DFT results

Within r2SCAN+D4, YPtCl7 in R3 is found to have a formation enthalpy of -1.50 eV per atom.
tetragonal Lu$_{2}$RhAu$_{3}$In$_{2}$ in P$\bar{4}$m2 was studied in r2SCAN, where its formation enthalpy equals -0.71 eV per atom.